First-principles data

When tetragonal Ag4Zn5 (No. 139) is calculated with r2SCAN meta-GGA, the lattice constant a is 8.280 Å and the lattice constant c is 4.052 Å.
When La2Ni2O5 (P42/m) is calculated with HSE06 hybrid DFT, the volume is 13.1 Å³/atom.